Simulation summary

CO₂ (P4₂/mnm, No. 136) | PET-MAD-S 1.6+D3(BJ) (machine-learned potential) | Voigt–Reuss–Hill shear modulus 4.91 GPa | Hill-averaged Young's modulus 12.70 GPa | C11 12.65 GPa | C12 9.62 GPa | C13 8.32 GPa | C33 14.18 GPa [experiment: CO2 (solid, Pa-3): Young's modulus = 13.12 GPa (80 K)]
BaZn₇O₈ (P3m1, No. 156) | MN15-L | computed direct gap E_g,dir 1.195 eV